With r2SCAN + spin-orbit coupling, we obtain for n-type conduction in Bi2Te3 (bismuth telluride) (space group No. 42) (remark: The undoped crystal's own electrons and holes change the coefficient by 10 μV/K or more up to 10¹⁸ per cm³ at 300 K, up to 10¹⁹ at 600 K and up to 10²⁰ at 900 K, and the second set's often at heavier doping and lower temperature too. Those values hang on the gap, and on giving electrons and holes the same relaxation time. r2SCAN usually makes a gap too narrow. HSE06 gives these bands a gap of 0.17 eV) a maximum PF/τ at 900 K of 22 ×10¹⁰ W/(m K² s).
Calculations on electrons in Sr3AlSb3 (space group Cmce) with r2SCAN + spin-orbit coupling (remark: The undoped crystal's own electrons and holes change the coefficient by 10 μV/K or more up to 10¹⁹ per cm³ at 900 K, and the second set's often at heavier doping and lower temperature too. Those values hang on the gap, and on giving electrons and holes the same relaxation time. r2SCAN usually makes a gap too narrow. HSE06 gives these bands a gap of 0.83 eV) yield a maximum PF/τ at 300 K of 4.5 ×10¹⁰ W/(m K² s).
With HSE06 + spin-orbit coupling, we obtain for holes in Ag2O3 (space group Fdd2) a maximum PF/τ at 300 K of 10 ×10¹⁰ W/(m K² s), a maximum PF/τ at 600 K of 21 ×10¹⁰ W/(m K² s) and a maximum PF/τ at 900 K of 23 ×10¹⁰ W/(m K² s).
With r2SCAN + spin-orbit coupling, we obtain for holes in MgSb4Te7 (space group P-3m1) (remark: The undoped crystal's own electrons and holes change the coefficient by 10 μV/K or more up to 10¹⁸ per cm³ at 300 K, up to 10¹⁹ at 600 K and up to 10²⁰ at 900 K, and the second set's often at heavier doping and lower temperature too. Those values, of which some even have their sign reversed, hang on the gap, and on giving electrons and holes the same relaxation time. r2SCAN can close a real gap. HSE06 gives these bands a gap of 0.12 eV) a maximum S²σ/τ at 300 K for abs(S) ≥ 100 μV/K of 2.4 ×10¹⁰ W/(m K² s).